compound	symmetry	case	theory	distance between Si and its nearest neighbor P in the +1 charge state [Å]	off-centre displacement of the Si atom at charge +1 [Å]
InAl3P4	P-43m	Si on In's site, an ordered alloy	HSE06	2.29	0.02